Simulation summary

silver tetracyanoborate in P-43m, #215 (-3% [001] uniaxial strain, lateral dimensions fixed) was studied in r²SCAN, where its average nearest-neighbor distance equals 1.297 Å, its min. C–1NN distance equals 1.149 Å and its maximum first-shell C–neighbour separation r_max equals 1.149 Å.
Rb2LaBiTe4 in P2/m, #10 was studied in GGA-PBEsol, where its heat of formation equals -1.01 eV/atom.
Within HSE, RbBr2 in C2/m, #12 is found to have a calculated min. direct gap of 3.338 eV.
Within SCAN, Zr2WAu in Fm-3m is found to have a density of states within about 0.2 eV of the Fermi energy of 0.762 states/eV per atom and a ⟨vF⟩ of 4.315 10⁵ m/s.
Ti2GeSSe5 in P3m1, #156 was studied in r²SCAN+rVV10, where its heat of formation equals -0.96 eV/atom.
Within BEEF-vdW, Al4Se3S in Cm, #8 (remark: doubtful) is found to have an effective mass of electrons of 0.55 mₑ.
Within r²SCAN, W2Ru6AlGa3 in I4mm, #107 is found to have a bulk modulus K of 245 GPa.
Within r²SCAN, AlB2N3 in P3m1, #156 (+2% (11-20) biaxial strain, out-of-plane dimension fixed) is found to have a calculated min. direct gap of 4.705 eV.
Mg2Sc2Ir4B in I4/mmm, #139 was studied in DFT-LDA, where its density of states within about 0.2 eV of the Fermi energy equals 0.273 states/eV per atom.
Sr2SbBr in R-3m, #166 was studied in GGA-PBEsol (remark: doubtful), where its mean clamped-ion dielectric constant equals 6.983 and its isotropically averaged refractive index n(λ → ∞) equals 2.643.
Within r²SCAN+D3(BJ), La2TeSeS in P2/m, #10 is found to have a heat of formation of -2.07 eV/atom.
Li3YAs2 in P-3m1, #164 was studied in r²SCAN+SOC, where its directionally averaged hole effective mass (harmonic mean) equals 0.275 mₑ.
Within GGA-PBEsol, Au3In in P63/mmc is found to have an electrical resistivity at 300 K of 11.6 μΩ cm.
Within r²SCAN, Rb2LiIrBr6 in P-3m1, #164 (+2.4% (11-20) biaxial strain, out-of-plane dimension fixed) is found to have a frequency of the lowest Γ-point optical mode (negative values denote imaginary frequencies) of 20.55 cm^-1, a mean clamped-ion dielectric constant of 3.144 and an isotropically averaged refractive index n(λ → ∞) of 1.773.
Within HSE, RuGe in P6/mmm, #191 (with the lattice vectors of FeGe) is found to have a density of states within about 0.2 eV of the Fermi energy of 0.360 states/eV per atom, a spin polarization ratio near the Fermi energy of -40.45 % and a maximum spin magnetic moment on a single atom of 0.986 μB.
MoCr5 in C2/m, #12 was studied in GGA-PBEsol, where its length of lattice vector a equals 9.083 Å, its b equals 2.880 Å, its c-axis lattice parameter equals 5.758 Å, its ρ equals 8.271 g/cm³, its average nearest-neighbor distance equals 2.455 Å and its angle β between the conventional lattice vectors a and c equals 108.4 degrees.